| formula | system | theory | remark | result |
|---|---|---|---|---|
| Si2H6* → SiH3SiH2* + H* step on Si-terminated t-WSi2(112) at a CH3 precoverage of 4.8 nm⁻² | supercell area of 1.24 nm² | r2SCAN+rVV10//rev-vdW-DF2 | not checked against measurements; the layer rearranges into a higher form than its reference, and a lower one may exist | reaction energy for separately adsorbed reactants and products 0.05 eV |
| the reaction CH3CH* → CH3* + CH* on Ir(100) | - | rev-vdW-DF2 | not checked against measurements | reaction energy for separately adsorbed reactants and products -0.52 eV |
| amorphous Ta2O5 with 4.7 OH per nm² | reaction O-H* + O-Zr(NEtMe)3* → (O)2Zr(NEtMe)2* + HNEtMe (later ligand exchange; following O-H* + Zr(NEtMe)4 → O-Zr(NEtMe)3* + HNEtMe; the grafted Zr is bonded to one O and one OH of the surface), 1.27 nm² cell | rev-vdW-DF2//r2SCAN+rVV10 | not checked against measurements; one patch of a glass that a learned potential made | reaction energy to the separated products at the best site found -0.35 eV |
| β-Si3N4(0001) terminated with 6.0 NH2/nm² and 6.0 NH/nm² | etch step (*N)2(*NH)SiF + HF(g) + NH3(g) → (*N)(*NH)SiF2 + *NH + NH3(g) (HF breaking the Si-N back bond (to *N), with NH3 as the proton's relay), 1.50 nm² supercell | r2SCAN+rVV10 | not checked against measurements | ΔE_r from isolated reactants to desorbed products 0.01 eV; lowest reaction energy found among the sites, separated reactants to separated products -0.27 eV; E(adsorbed products) − E(separated reactants) -0.21 eV |
| α-AlF3(01-12) with an added AlF3 monomer | ligand transfer F* + Al(CH3)3 → CH3* + AlF(CH3)2, which hands CH3 to the added Al atom (originally bonded to 5 F; already with 2 CH3 in place of as many F), 1.92 nm² supercell | rev-vdW-DF2//r2SCAN+rVV10 | not checked against measurements; other bonds change too; the product has a lower form | ΔE_r from isolated reactants to desorbed products 1.30 eV; ΔE_des of the gaseous product 2.22 eV |
| reaction Hf(CH3O)(MeCp)2(CH2)* → Hf(CH3O)(MeCp)2* + CH2* on Hf/N-terminated HfN(100) | - | rev-vdW-DF2 | this method puts whole depositions too far uphill | reaction energy for separately adsorbed reactants and products 0.49 eV |
| CH3OH(ads) → CH3O(ads) + H(ads) on Ru(0001) at a CO precoverage of 5.9 nm⁻² | supercell area of 1.02 nm² | RPBE//rev-vdW-DF2 | not checked against measurements | reaction energy for separately adsorbed reactants and products -0.20 eV |
| ZnF2(110) with one added ZnF2 unit | ligand transfer F* + AlCl(CH3)2 → CH3* + AlFCl(CH3), which hands CH3 to the added Zn atom (originally bonded to 5 F), 1.65 nm² supercell | RPBE//r2SCAN+rVV10 | not checked against measurements; a surface atom is also pulled from its site | ΔE_r from isolated reactants to desorbed products -1.36 eV; E(adsorbed products) − E(separated reactants) -1.88 eV; ΔE_des of the gaseous product 0.53 eV |
| CH3CH2C* dissociation to CH3CHC* + H* over Si-terminated HfSi(210) (lattice constants b < c < a) | - | r2SCAN+rVV10//rev-vdW-DF2 | not checked against measurements | reaction energy for separately adsorbed reactants and products 0.18 eV |
| reaction Al(N(CH3)2)(iPr-amd)* → Al(iPr-amd)* + N(CH3)2* on Al/Cu-terminated η2-CuAl(001) (axes b < c < a) | iPr-amd: N,N'-diisopropylacetamidinate | r2SCAN+rVV10//rev-vdW-DF2 | this method puts whole depositions too far uphill | reaction energy for separately adsorbed reactants and products 0.75 eV |
| elementary step CH3C(CH2)(CH3)N* → CH3C(CH2)CH3* + N* on the N-precovered (14.8 per nm²) Si-terminated Mo3Si(110) surface | supercell area of 1.35 nm² | rev-vdW-DF2 | not checked against measurements; the surface itself rearranges; the layer rearranges into a lower form than its reference; the layer has a lower arrangement that the search missed; may include a further rebuilding of the surface | reaction energy for separately adsorbed reactants and products 1.62 eV |
| the reaction Al(N(CH3)2)2(Cp)* → Al(N(CH3)2)(Cp)* + N(CH3)2* on Al-terminated D023-ZrAl3(110) | - | rev-vdW-DF2 | this method puts whole depositions too far uphill | reaction energy for separately adsorbed reactants and products -0.58 eV |
| the reaction SiIOCH(CH3)2* → CH3CH(CH3)O* + SiI* on Si/Ti-terminated Ti5Si3(0001) | - | rev-vdW-DF2 | not checked against measurements; the program warned about an electronic state | reaction energy for separately adsorbed reactants and products -0.75 eV |
| chlorine-passivated Si0.5Ge0.5(100)-2×1 surface with a single Cl bonded to every dimer atom | etch step (*Si)2GeCl2 → the surface without it + GeCl2(g) (GeCl2 leaving; once the site has reacted with 1 HCl), at the Ge that starts bonded to Cl at 2.17, Cl at 2.19, Si at 2.41 and Si at 2.43 Å, whose 2.43 Å bond breaks, whose 2.41 Å bond breaks, 1.22 nm² cell | HSE06-D3(BJ)//r2SCAN+rVV10 | not checked against measurements; includes the strain of a crowded layer; one random arrangement of the alloy | ΔE (adsorbed products, before desorption) 1.67 eV |
| AlH(CH3)2* → Al(CH3)2* + H* on Al/Ni-terminated NiAl(110) with 3.2 preadsorbed PF3 per nm² | supercell area of 0.94 nm² | r2SCAN+rVV10//rev-vdW-DF2 | this method puts whole depositions too far uphill | reaction energy for separately adsorbed reactants and products -0.14 eV |
| the reaction Co(cyclo[C(CHCH3)CHCHCHCH])* → Co* + cyclo[C(CHCH3)CHCHCHCH]* on Co/Si-terminated CoSi2(110) | - | RPBE//rev-vdW-DF2 | this method puts whole depositions too far uphill; the surface itself rearranges | reaction energy for separately adsorbed reactants and products -0.42 eV |